{"formula": "LuNi2B2C (lutetium nickel borocarbide)", "sg": "I4/mmm", "case": "(100) face, 6.8 Å thick film", "xc": "DFT (LDA)", "surface energy [J/m2]": 2.74}
{"formula": "CaAg", "sg": "Cmcm", "case": "(010) surface, 11.4 Å film", "xc": "DFT (PBE)", "remark": "doubtful", "surface energy [J/m2]": 0.53}
{"formula": "ordered Sr0.5Ca0.5", "sg": "P4/mmm", "case": "(101) face, 13.4 Å thick film", "xc": "DFT (PBE)", "surface energy [J/m2]": 0.40}
{"formula": "CoFeLi2O4", "sg": "C2/m", "case": "(010) face, 4.2 Å thick film", "xc": "MACE-MPA-0 (machine-learned potential)", "surface energy [J/m2]": 1.37}
{"formula": "Li2ClF", "sg": "P4/mmm", "case": "(110) face, 4.8 Å thick film", "xc": "DFT (PBEsol)", "remark": "doubtful: it includes the strain energy of another functional's geometry", "surface energy [J/m2]": 0.00}
{"formula": "MgZn4S5", "sg": "R3m", "case": "(11-20) surface, 7.8 Å film", "xc": "SevenNet-0 (machine-learned potential)", "surface energy [J/m2]": 0.48}
{"formula": "ordered Mg0.5Zn0.5Te", "sg": "R3m", "case": "(11-20) face, 8.8 Å thick film", "xc": "DFT (r2SCAN)", "surface energy [J/m2]": 0.33}
{"formula": "NaTl-type ZnLi", "sg": "Fd-3m", "case": "(111) face, 14.2 Å thick film", "xc": "PBE+D3(BJ)", "remark": "doubtful: it includes the strain energy of another functional's geometry", "surface energy [J/m2]": 1.08}
{"formula": "B1 lead selenide", "case": "(110) face, 8.7 Å thick film", "xc": "PET-MAD-S 1.6 (machine-learned potential)", "surface energy [J/m2]": 0.28}
{"formula": "hexagonal MnNiGe", "sg": "P63/mmc", "case": "(11-20) surface, 6.1 Å film", "xc": "DFT (LDA)", "remark": "doubtful: it includes the strain energy of another functional's geometry", "surface energy [J/m2]": 2.05}
{"formula": "MgBC", "sg": "P-6m2", "case": "(11-20) surface, 7.1 Å film", "xc": "PBE+D3(BJ)", "remark": "doubtful: it includes the strain energy of another functional's geometry", "surface energy [J/m2]": 2.14}
{"formula": "Mo2N (dimolybdenum nitride)", "sg": "R-3m", "case": "(10-11) face, 7.3 Å thick film", "xc": "DFT (LDA)", "surface energy [J/m2]": 2.76}
{"formula": "Nb4CrN5", "sg": "I4/mmm", "case": "(110) surface, 8.6 Å film", "xc": "SevenNet-0 (machine-learned potential)", "remark": "not the ground state", "surface energy [J/m2]": 0.97}
{"formula": "NiAs-type chromium antimonide", "sg": "P63/mmc", "case": "(10-10) face, 13.9 Å thick film", "xc": "PET-OMat-S (machine-learned potential)", "surface energy [J/m2]": 0.89}
{"formula": "IrLaGe3", "sg": "I4mm", "case": "(100) face, 11.2 Å thick film", "xc": "rev-vdW-DF2", "remark": "doubtful: it includes the strain energy of another functional's geometry", "surface energy [J/m2]": 1.10}
{"formula": "MnP-type chromium phosphide", "case": "(100) face, 5.3 Å thick film", "xc": "DFT (PBE)", "remark": "doubtful: it includes the strain energy of another functional's geometry", "surface energy [J/m2]": 2.50}